First-principles data

With r2SCAN+rVV10, we obtain for MnGeSb2 [I-42d] an enthalpy of formation of 0.06 eV atom⁻¹.

Calculations on Fe3TiO6 [C2/m] with r2SCAN+U yield a ρ_calc of 4.72 g cm⁻³ and an energy above the lowest-energy combination of other phases of 165 meV per atom.

With r2SCAN+rVV10, we obtain for CsAlSn4S10 [P-1] a shear modulus of elasticity of 19 GPa and an elastic modulus of 48 GPa.

Calculations on HgGa2S2 [Pbca] with r2SCAN+rVV10 yield an enthalpy of formation of -0.52 eV atom⁻¹.

With DFT (r2SCAN), we obtain for the (10-13) Co2Rh surface [P63/mmc] a surface energy per unit area of 2.43 J/m^2.

Calculations on Mn16Be8AlSi23 [P4mm] with DFT (r2SCAN) yield a bulk modulus K of 216 GPa.

Calculations on the (0001) Zr2Nb4Mn7 surface [R-3m] with DFT (r2SCAN) yield a surface energy per unit area of 2.27 J/m^2.

With DFT (r2SCAN), we obtain for Y4AgGa3 [Imma] (remark: the magnetic order is undecided) a total magnetic moment per atom of 0.10 μB per atom.